r2SCAN+rVV10 gives molybdenum on the indium site (Mo(In)) (site 1 of 3) in In7Te10 (R32) (1 out of 14) (remark: doubtful: a missing or small moment may come from starting with too little spin, or none) a substitution energy E_sub of 3.40 eV.
r2SCAN gives the (11-20) facet of CuKTe (P-6m2) (19.7 Å thick) a γ_surf of 0.38 J/m².
When undoped InAs (F-43m) is measured, the band gap is 0.36 eV (300 K). HSE06 gives Ca substituting for In in zinc-blende InAs (F-43m) (1 in 16) a computed max. energy gap near E_F of 0.503 eV and a computed E_LUMO − E_HOMO of 0.000 eV.
r2SCAN+rVV10 gives the (100) facet of AlNNiSc (P4/nmm) (8.3 Å thick) a γ_surf of 1.90 J/m².
N12 gives a neutral tellurium vacancy (V(Te)) (next to 1 Hg and 3 Mg) in Cd2HgMgTe4 (P3m1) (32-atom cell, μ_i = μ_i(pure element)) (remark: doubtful: it includes the strain energy of another functional's geometry) a formation energy of 2.08 eV.
r2SCAN predicts that phosphorus on the oxygen site (P(O)) (site 4 of 4) in KO4S (P-1) (1 out of 16) has a lattice parameter a of 5.104 Å, a b of 6.030 Å, a lattice parameter c of 6.944 Å, an average distance from the dopant site to its 2 nearest neighbors of 1.891 Å and a ΔV_atom/V_atom of 9.069 %.
r2SCAN predicts that a neutral tellurium vacancy (V(Te)) (site 1 of 2) in InLa4Te3 (I4/mmm) (supercell size: 32 atoms) has an average outward displacement of the defect's nearest neighbors of -0.017 Å and a maximum host-atom displacement of 0.046 Å.
HSE06 gives the (110) facet of AuMg2Rh (P4/mmm) (11.4 Å thick) an E_vac − E_F of 4.35 eV.
optB88-vdW gives SrPdAl3 (I4mm) a near-Fermi-level density of states (DOS, window half-width ≈ 0.2 eV) of 0.442 states/eV per atom.
MS0 predicts that a neutral P interstitial in CsK2ScP2O8 (P-3m1) (28-atom cell) has a cell spin magnetic moment of 1 μ_B and a maximum spin magnetic moment on a single atom of 0.248 μ_B.
HSEsol predicts that the (010) facet of barium dicarbide (BaC2) (C2/c) (9.4 Å thick) has a computed E_g (direct) of 3.124 eV.
r2SCAN gives the (110) surface of TaNi4Al5 (P4/mmm) (8.0 Å film) an average nearest-neighbor distance of 2.459 Å, a film thickness (nucleus to nucleus) of 6.205 Å and a smallest interatomic separation of 2.379 Å.
r2SCAN+D3(BJ)-ATM predicts that phosphorus on the selenium site (P(Se)) (3-fold site) in Bi2O10Se3 (C2/c) (1 out of 6) has a cell spin magnetic moment of 1 μ_B and a maximum spin magnetic moment on a single atom of 0.191 μ_B.
HSE06 gives F substituting for O in CrSnO2 (R-3m) (1 in 14) a substitution energy E_sub of -0.16 eV.
PBEsol gives a neutral iridium-on-scandium antisite defect (Ir(Sc)) (14-fold site) in CuIr2Sc3 (P4/mmm) (24-atom cell, μ_i = μ_i(pure element)) a formation energy of 1.65 eV.
HSE06+D3(BJ) predicts that a sheet of Zr3TaS8 (R-3m) (2 layers) has an E_vac − E_F of 5.27 eV.